orthorhombic BaMg2S3 [Immm]; r²SCAN, of the electrons alone, at long wavelengths; optical anisotropy Δn 0.059; index of refraction 2.153
orthorhombic SrZn2O3 [Immm]; r²SCAN0, of the electrons alone, at long wavelengths; optical anisotropy Δn 0.030; index of refraction 1.913
Ca5ZnO6 [C2/m]; r²SCANh, of the electrons alone, at long wavelengths; optical anisotropy Δn 0.003; index of refraction 1.892
monoclinic Tb3In5S12 [P2_1/m]; HSE06, of the electrons alone, at long wavelengths; optical anisotropy Δn 0.103; index of refraction 2.589